Computed values

According to r²SCAN+rVV10, C2H3BF4LiN [P21/c] has a centroid of the Li-projected phonon DOS of 414 1/cm, a centroid of the B-projected phonon DOS of 908 1/cm, a centroid of the C-projected phonon DOS of 750 1/cm, a centroid of the N-projected phonon DOS of 536 1/cm, a centroid of the H-projected phonon DOS of 1608 1/cm and a centroid of the F-projected phonon DOS of 346 1/cm.
According to r²SCAN+U, V3Si2O8 [Pc, monoclinic] has a centroid of the V-projected phonon DOS of 284 1/cm, a centroid of the Si-projected phonon DOS of 568 1/cm and a centroid of the O-projected phonon DOS of 512 1/cm.
According to DFT-r2SCAN, foordite tin niobate has a centroid of the Sn-projected phonon DOS of 114 1/cm, a centroid of the Nb-projected phonon DOS of 250 1/cm and a centroid of the O-projected phonon DOS of 417 1/cm.
At the r²SCAN+rVV10 level, alpha-thorium tetrachloride shows a centroid of the Th-projected phonon DOS of 100 1/cm and a centroid of the Cl-projected phonon DOS of 179 1/cm.
At the r²SCAN+rVV10 level, zirconium silicon telluride [P4/nmm, tetragonal] shows a centroid of the Zr-projected phonon DOS of 182 1/cm, a centroid of the Si-projected phonon DOS of 272 1/cm and a centroid of the Te-projected phonon DOS of 120 1/cm.
At the DFT-r2SCAN level, Mg4AgZn [I422, tetragonal] shows a centroid of the Mg-projected phonon DOS of 185 1/cm, a centroid of the Ag-projected phonon DOS of 102 1/cm and a centroid of the Zn-projected phonon DOS of 129 1/cm.
At the r²SCAN+U level, Tl2Mn(H2P2O7)2·2H2O [P-1, triclinic] shows a centroid of the Tl-projected phonon DOS of 39 1/cm, a centroid of the Mn-projected phonon DOS of 187 1/cm, a centroid of the H-projected phonon DOS of 1617 1/cm, a centroid of the P-projected phonon DOS of 628 1/cm and a centroid of the O-projected phonon DOS of 488 1/cm.
At the DFT-r2SCAN level, double perovskite Ba2MgMoO6 shows a centroid of the Ba-projected phonon DOS of 111 1/cm, a centroid of the Mg-projected phonon DOS of 300 1/cm, a centroid of the Mo-projected phonon DOS of 273 1/cm and a centroid of the O-projected phonon DOS of 404 1/cm.
According to r²SCAN+rVV10, SrHI [P4/nmm] has a centroid of the Sr-projected phonon DOS of 111 1/cm, a centroid of the H-projected phonon DOS of 839 1/cm and a centroid of the I-projected phonon DOS of 74 1/cm.
According to DFT-r2SCAN, orthorhombic perovskite sodium antimonate has a centroid of the Na-projected phonon DOS of 214 1/cm, a centroid of the Sb-projected phonon DOS of 247 1/cm and a centroid of the O-projected phonon DOS of 440 1/cm.
According to r²SCAN+U, Mg2FeTeO6 [P1, triclinic] has a centroid of the Mg-projected phonon DOS of 326 1/cm, a centroid of the Fe-projected phonon DOS of 199 1/cm, a centroid of the Te-projected phonon DOS of 261 1/cm and a centroid of the O-projected phonon DOS of 462 1/cm.
At the DFT-r2SCAN level, Na2PdF4 [P2_1/c, monoclinic] shows a centroid of the Na-projected phonon DOS of 200 1/cm, a centroid of the Pd-projected phonon DOS of 186 1/cm and a centroid of the F-projected phonon DOS of 287 1/cm.